Calculations on the WC/HfO2/SiO2 stack (t_HfO2 = 2.3 nm, t_SiO2 = 0.5 nm) with 1 cap-plane Y and 3 oxygen-plane C atoms with PBE yield a W_sep of 7.06 J/m². With r2SCAN, we obtain for NaGe2N3 in Cmc21 a smallest principal value of the conduction-band effective mass tensor of 0.26 m₀, a m*e along the heaviest axis of 0.31 m₀, a DOS effective mass of electrons mde of 0.28 m₀, a vertical energy gap from the conduction band edge to the next band up of 1.98 eV, a minimum energy separation to the next conduction band for states near the CBM of 1.82 eV and a mh* along the lightest direction of 1.69 m₀. With VASP (LDA), we obtain for Ge:Ga (60 nm, 2×10¹⁹ cm⁻³) on Ge:As (1×10¹⁶ cm⁻³) annealed for 0.15 s at 750 °C a surface active concentration C_act of 2.00 10¹⁹ cm⁻³. Calculations on SrCaSeCl2 in P3m1 with GW (G0W0@r2SCAN) yield a theoretical energy gap of 5.72 eV.